CsKReF6 (P-31c) by r2SCAN → magnitude of e²qQ/h at the K site 3.16 MHz, highest K NQR frequency 1.58 MHz, principal EFG component Vzz at the Re site 2.76 ×10²¹ V/m², EFG asymmetry parameter η at the Re site 0.00, magnitude of e²qQ/h at the Re site 129 MHz, highest Re NQR frequency 38.8 MHz